Simulation summary

[HSE06 ΔSCF] SiO2/Al0.25Ga0.75N system (polar Al0.25Ga0.75N orientations), N atom (bonded to 1 Si at 1.80 Å, 1 Al at 1.90 Å and 2 Ga at 1.95 to 1.98 Å; 0.7 Å into the Al0.25Ga0.75N from the interface at the N face (000-1) of Al0.25Ga0.75N) in a stack (remark: atoms' shifts narrowly missed their lab check; one small model of the interface): N 1s CLS vs. mean BE inside Al0.25Ga0.75N = 0.47 eV